First-principles data

near-interface Si dangling bond with three C back-bonds at SiO2 on both polar faces of 4H-SiC, in model 3, 0.6 Å into the 4H-SiC from interface 1, the Si face, (0001), of 4H-SiC against SiO2, total charge 0, reaction: Si• + H2O → Si-OH + H | LC-ωPBE (remark: one path at one site in one model; the released atom ends up bonded, not free; not checked against measurements) | energy of the initial state relative to the neutral dangling bond alone and H2O in the gas -0.02 eV | energy of the final state relative to the neutral dangling bond alone and H2O in the gas -2.70 eV